Calculated properties

Calculations on S4Sc2Zn thiospinel with r2SCAN with HSE06 band edges yield a p-type doping limit above the VBM of 0.23 eV and an E_C − E_F at the n-type dopability limit of -0.92 eV. With r²SCAN, we obtain for Be at the B position neighboring C at the N position (Be_B–C_N) in c-boron nitride an E_bind ((Be_B–C_N)⁰ from Be_B⁻ + C_N⁺, energy cost of separating the pair) of 1.31 eV, an E_bind ((Be_B–C_N)⁻ from Be_B⁻ + C_N⁰, energy cost of separating the pair) of 0.29 eV and an E_bind ((Be_B–C_N)²⁻ from Be_B⁻ + C_N⁻, energy cost of separating the pair) of -1.85 eV. Calculations on Al on Sn's site in rutile SnO2 (space group P42/mnm) with r2SCAN with HSE06 band edges (remark: further charges may be stable) yield an E(-/0) - E_VBM of 1.11 eV and an E_CBM - E(-/0) of 1.73 eV. With r²SCAN, we obtain for the (01-11) surface of Ba3CaRu2O9 (space group P-3m1) (ending in Ba2O (out of Ba3O) over O and, on the other side, ending in Ba (out of Ba3O) over O) a surface energy γ̄ (mean of top and bottom surfaces) of 1.11 J/m², an offset of occupied surface levels above the VB edge of 0.18 eV and a mean direction-averaged surface stress (tensile positive) of 0.5 N/m.